First-principles data

| Formula | Case | Theory | Remark | Bond-averaged ICOHP before surface treatment for the retained back bonds to nitrogen of a raised surface aluminum atom binding 3 added F [eV] | avg. intact Al-N back-bond ICOHP (after modification, lifted surface Al bonded to 3 added F) [eV] |
|---|---|---|---|---|---|
| initially bare AlN(10-10), after replacing 4.3 N per nm² by 3 F each | 0.93 nm² cell | r²SCAN+rVV10 | a rebuilt layer, which a real surface needn't reach; from a provisional projection | -7.38 | -5.97 |